Within BEEF-vdW, HfTi2SiC4 (P3m1) (remark: without LO-TO splitting) is found to have a maximum zone-center phonon frequency (no LO-TO splitting) of 799 cm⁻¹. ordered PbSi<sub>0.25</sub>Ge<sub>0.75</sub> (P3m1) was studied in HSE, where its bulk modulus B equals 44 GPa. BrCl<sub>3</sub>CsOV (P1) (+1% biaxial strain parallel to (100)) was studied in HSE, where its theoretical band gap E<sub>g</sub> equals 2.2 eV. Within r²SCAN, PdRb<sub>2</sub>S<sub>2</sub> (Immm) (+1% strain along [100], no Poisson relaxation) is found to have an average nearest-neighbor distance of 2.796 Å, a shortest S–X distance (X in the first shell) of 2.398 Å and a distance from S to its farthest first-shell neighbor of 2.398 Å.